Calculated properties

SrMn₃(CO₃)₄ (#155) / r2SCAN+U / electric field gradient V_zz at Sr -4.50 ×10²¹ V/m² / η of the EFG at Sr 0.00 / Sr quadrupolar coupling magnitude 33.2 MHz / highest pure quadrupole resonance frequency of strontium 5.53 MHz / electric field gradient V_zz at Mn -1.02 ×10²¹ V/m² / η of the EFG at Mn 0.75